Calculated properties

[PBEsol] Ca2Zn3CdSe2Te4 (C2) (remark: without LO-TO splitting): highest Γ-point phonon frequency = 233 cm-1